DFT results

formula, space group, functional, remark, "energy of mixing ΔE_mix (reference states: KNa₂Au₃As₂ and KNa₂Au₃P₂, both in space group R-3m) [meV/atom]"
Au₃Na₂KAsP, R3m, LDA, doubtful: it includes the strain energy of another functional's geometry, 0.426